DFT results

Formula & Space group & System & Functional & Average volume per atom [Å³ per atom] \\
\hline
OSe₄Sr₅ & I4/mmm & at 1 GPa & optB88-vdW & 27.9 \\